Calculated properties

O vacancy with 2 N in place of 2 O beside it near the interface of amorphous ZrO₂ on amorphous Al₂O₃, 0.1 Å into the amorphous Al2O3 from interface 1 by HSE06 (remark: one site in one model; includes a wider rearrangement of the stack; a lower structure may be missing; involves a charge at which two N have bonded as N2 or its anion; a nearby site is lower; a lower state of another sort isn't counted; not checked against measurements) => ΔE_pass vs. gas-phase N₂ and O₂ molecules, negative if exothermic, EF at the mid-gap of a-ZrO₂ 7.63 eV
gaseous SiCl3(StBu), name: (tert-butanethiolato)trichlorosilane by CCSD(T)//ωB97X-D3(BJ) (remark: not checked against measurements) => ionisation energy (vertical) 9.50 eV, first adiabatic ionization energy 9.07 eV, adiabatic electron affinity (anion is a weakly bound complex of fragments) 1.06 eV, vertical detachment energy of the anion (weakly bound fragments) 3.70 eV
added Zn atom in a-WO₃, charge +2, mean over cells by DD-PBE0 on r²SCAN geometries (remark: not checked against measurements; a learned potential made the glass; may be too low, as a lower state was found; a lower path may be missing) => barrier to diffuse 10 Å from its lowest-energy site 1.67 eV
first transition state in the aqueous cleavage of the Si-O bond of Si(CH2CH2CF3)(CH3)2-OSiH3 (a cluster model of a silylated oxide or low-k film) by water, 3 further explicit waters, in pure water, associative path; at this point: Si-O forms by B3LYP-D4/C-PCM => Si-O bond distance (bond to the leaving group) 1.837 angstrom, magnitude of the imaginary vibrational frequency 56 cm^-1, Si···O distance for the bond being formed 1.972 angstrom, attack angle relative to the bond to the leaving group 77 deg
α-quartz SiO2(10-10) with 7.6 vicinal silanols per nm², etch step (*O)3Si(OH) + HF(g) + NH3(g) → (*O)2SiF(OH) + *OH + NH3(g) (HF breaking the Si-O back bond, with NH3 as the proton's relay), 1.31 nm² cell by transition-state theory on HSE06-D3(BJ)//r²SCAN+rVV10 (remark: r2SCAN+rVV10 missed its lab check on barriers; a higher saddle may lie on the way; a proton is already shared or passed in the adsorbed state; the products lie above the transition state) => log₁₀ of the surface reaction rate constant k (s⁻¹) from the adsorbed state at 25 °C -19.4, log₁₀ of the surface reaction rate constant k (s⁻¹) from the adsorbed state at 250 °C -5.4, log₁₀ of the surface reaction rate constant k (s⁻¹) from the adsorbed state at 600 °C 2.1
added Ir atom in a-Nb₂O₅, charge +1, Fermi level at mid-gap, mean over cells' lowest sites by r²SCAN+rVV10 on r²SCAN geometries (remark: not checked against measurements; a learned potential made the glass; the glass settled further in some cells) => solution energy with bulk iridium as the reference state 1.32 eV, solution energy referenced to the isolated Ir atom -6.26 eV
the aqueous reaction HF + In(OH)2(NHInCl2(H2O))(H2O) → In(OH)2(NH2)(H2O) + InFCl2(H2O), undissociated molecules at 1 mol/L in pure water, no explicit solvent by r²SCAN-D4/SMD//B3LYP-D4 (remark: checked against only a few measurements; the continuum hydrates HF too weakly) => change in Gibbs energy on reaction at 25 °C -25.6 kJ/mol
amorphous gallium zinc oxide with an atomic Ga:Zn ratio of 2:1, Ga atom (bonded to 5 O; 3.92 Å from the defect) at an O vacancy holding one H (charge +1; as H on metal; the missing O was bonded to 2 Ga and 1 Zn; nearest metals Ga at 1.6 Å, Zn at 1.9 Å, Ga at 2.1 Å, Zn at 3.4 Å and Zn at 3.7 Å) by r²SCAN (remark: such values missed their lab check; a learned potential made the glass) => ⁷¹Ga quadrupole coupling C_Q (eQV_zz/h) -21.7 MHz, asymmetry ηQ of the quadrupole coupling tensor 0.68
HfZrO4 (Pc), Al on Zr's site next to Y on Zr's site, polar orthorhombic phase, Hf and Zr in alternate (001) planes, charge -1, spin 1/2, about C1 symmetry, nucleus: Al with 6 O at 1.91 to 2.01 Å, part of the defect, 1.91 Å from the atom with the most spin by r²SCAN on HSE06 geometries (remark: this charge is never the stable one; the isotropic part lacks core polarization) => isotropic hyperfine parameter a for ²⁷Al -26.8 MHz, ²⁷Al anisotropic hyperfine constant b (A∥ = a + 2b) 0.80 MHz
zinc-blende ZnS, vanadium incorporated on the Zn sublattice, net spin 2 μB at charge +1 and 3 μB at charge 0 by HSE06 (remark: such barriers missed their lab check, and real ones can be far lower) => Eb (Marcus), electron capture, q = +1 0.63 eV, classical hole capture barrier at charge 0 from the configuration coordinate diagram 0.92 eV, activation barrier for capture of a hole at charge 0, Marcus model 0.87 eV
Janus monolayer SnGeTe₂ of SnS type with Ge–Te in the top sublayer and Sn–Te in the bottom sublayer, relaxed from a polar start by HSE06 on r²SCAN+rVV10 geometries (remark: not checked against measurements) => E_VBM referred to the vacuum level above, on the Γ–X path at 0.80 of its length from Γ -4.575 eV, conduction band minimum relative to the vacuum above (at 0.12 of the way from Y to S) -3.400 eV
elementary step AlI₂* → AlI* + I* on D0₂₃-type ZrAl₃(110) with Al termination by RPBE//rev-vdW-DF2 (remark: this method puts whole depositions too far uphill) => reaction energy with each species adsorbed separately -0.03 eV
beta-Si₃N₄, Si-on-N antisite neighboring Hf incorporated on the Si sublattice, charge 0, spin 1/2, on the N site with 3 Si at a mean 1.74 Å, about C1 symmetry, nucleus: Si with 3 N at 1.74 to 1.76 Å and 1 Si at 2.35 Å, 2.35 Å from the atom with the most spin by r²SCAN on HSE06 geometries => net unpaired spin inside the atomic Voronoi polyhedron 0.013 electrons
initially bare In0.5Ga0.5As(110), after adsorbing 16.5 Cl per nm², reaction Cl(g) → Cl(surface), 1.46 nm² cell by r²SCAN+rVV10 (remark: this method missed its lab check on metals; a rebuilt layer, which a real surface needn't reach; the alloy is an ordered stand-in) => avg. reaction energy, zero to current coverage -2.90 eV
wurtzite GaN, F in an interstitial position neighboring Sn incorporated on the Ga sublattice, charge +1, spin 1/2, about C1 symmetry, nucleus: Ga with 4 N at 1.89 to 1.95 Å, 1.89 Å from the atom with the most spin by r²SCAN on HSE06 geometries (remark: the isotropic part lacks core polarization; in a test radical the isotropic part was over 25% off the all-electron value) => isotropic hf interaction constant a of ⁶⁹Ga -109 MHz, axial hyperfine coupling constant b of ⁶⁹Ga (with A∥ = a + 2b) 1.65 MHz
the reaction Ru(acac)2(CO)* → Ru(acac)(CO)* + acac* on Ru(10-15), acac: acetylacetonate by harmonic transition-state theory on rev-vdW-DF2 (remark: this method missed its lab check on barriers; the barrier may be too low, as DFT didn't follow the whole path) => 200 °C forward rate constant, log10(k/s⁻¹) 9.1, 300 °C forward rate constant, log10(k/s⁻¹) 9.7, 400 °C forward rate constant, log10(k/s⁻¹) 10.1, log₁₀(k_−1/s⁻¹), reverse step, per site with θ = 1 for each reacting adsorbate, T = 300 °C 2.1
the aqueous oxidation of the Zn-Te bond of Zn(OH)(H2O)2-TeH (a cluster model of ZnTe) by H2O2, 3 further explicit waters, etchant at 1 mol/L, multistep oxidation by LC-ωPBE-D3(BJ)/SMD//B3LYP-D4 (remark: this method missed its lab check; the metal has fewer neighbors than in many solids, so may react far more easily than its film; the metal may hold too few waters; ωB97M-V's barriers on metals are below measured ones) => Δ‡G at 25 °C (greatest increase from the reactants or any preceding local minimum) 120.9 kJ/mol, log10 of the pseudo-first-order Eyring rate constant per bond in s⁻¹ at 25 °C and 1 mol/L etchant -8.4
adsorbate-free GaAs(110), etch step *GaF + HF(g) → *GaF-F + H (on 1 As) (HF splitting its H-F bond; once the site has reacted with 1 HF), 1.35 nm² cell by rev-vdW-DF2//r²SCAN+rVV10 (remark: not checked against measurements) => E_ads of the reactant (negative if bound) -0.84 eV
ZrB₂ (P6/mmm, no. 191), interstitial Mg (Mgᵢ) diffusion by RPBE on r²SCAN geometries (remark: not checked against measurements) => barrier to migration parallel to the (001) plane 2.57 eV, migration barrier in all three dimensions 3.15 eV, ΔE (true interstitial − most stable form, on a host atom's site) 2.09 eV, interstitial migration energy Em along a path that never takes a substitutional site 0.49 eV
the transition state of the gas-phase protolysis Si(OCH3)4 + HI → SiI(OCH3)3 + CH3OH, singlet path by ωB97X-D3(BJ) => Si-O distance (breaking bond) 1.88 angstrom, Mayer bond order of the breaking Si–O bond 0.70, H-I distance (breaking bond) 2.30 angstrom, Mayer bond order of the breaking H–I bond 0.16, incipient Si–I bond distance 2.80 angstrom, Mayer bond order (MBO) of the Si–I bond being formed 0.62
bare θ-TaN(0001), ending in Ta, C atom (in C4H12NSi; bonded to 3 H and N; C-N 1.47 Å) of reacted SiMe2(NMe2)2 (split into C4H12NSi (on Ta) and C2H6N (on Ta)), coverage 1.12 per nm² by RPBE ΔSCF on r²SCAN+rVV10 geometries (remark: its lab check passed, but had no case like this; the surface is metastable, as it has a lower form; other products may be lower) => C 1s BE (vs. EF, one-point calibration to experiment) 285.55 eV
zinc-blende InP (F-43m), interstitial H next to interstitial H, charge 0, D2d symmetry, local vibrational mode: the 2nd highest of 3, mainly a rattling of the whole H2 molecule, 2-fold degenerate by r²SCAN => harmonic frequency 694 cm^-1, vibrational wavenumber in the harmonic approximation using a cell with 64 sites and a single k point 699 cm^-1, ω_harm (H → D at both defect H sites) 495 cm^-1
amorphous Ga₂O₃, O atom (neighbours Ga at 1.81 Å (which has 4 O), Ga at 1.83 Å (4 O), Ga at 1.90 Å (3 O); 3.01 Å from the defect) at an O vacancy with one H 2.6 Å away (charge -1; as H on metal; the missing O was bonded to 4 Ga; the metals nearest to the vacant site are Ga at 1.5 Å, Ga at 1.8 Å, Ga at 2.3 Å, Ga at 2.3 Å and Ga at 3.3 Å) by HSE06 on r²SCAN geometries (remark: such values missed their lab check; a learned potential made the glass; metals trap two of the electrons) => ¹⁷O quadrupolar coupling constant C_Q 5.94 MHz, asymmetry ηQ of the quadrupole coupling tensor 0.19
clean Si(100) with a buckled-dimer p(2×2) reconstruction, reaction GaEt3 → GaEt2* + Et* (dissociative adsorption), 1.18 nm² cell by HSE06-D3(BJ)//r²SCAN+rVV10 (remark: not checked against measurements) => E_ads before reaction (negative = bound) -1.40 eV, reaction energy relative to the separated reactants -3.29 eV, energy of reaction from the separated reactants to the product, minimized over the sites tried -3.37 eV